Simulation summary

DFT (r2SCAN) gives a Ga atom (bonded to 5 O; 3.29 Å from the defect) at interstitial H (charge +1; as a hydroxyl; nearest metals Zn at 2.2 Å, Ga at 2.3 Å, In at 2.4 Å, In at 2.6 Å and Zn at 2.7 Å) in a-InGaZnO₄ (remark: not checked against measurements; a learned potential made the glass; without the cell's charged background, about 0.2 eV higher per unit of positive charge; with the core hole its sign may differ) a Ga 1s BE shift (initial state only) vs. mean Ga BE of the defect-free film of 0.50 eV and an initial-state Ga 1s core-level binding energy shift relative to the same atom in the defect-free structure of 0.07 eV.